Computed values

According to DFT-PBEsol, trigonal Cs₃Cl₂Br (space group No. 164) has a cell volume per atom of 43 Å³ per atom. According to mTASK, the (010) surface of monoclinic ordered Mg₀.₅Hg₀.₅S (space group No. 8) (9.4 Å thick film) (remark: doubtful: the cell's symmetry or starting geometry may have kept it from a lower structure) has an IP of 5.9 eV.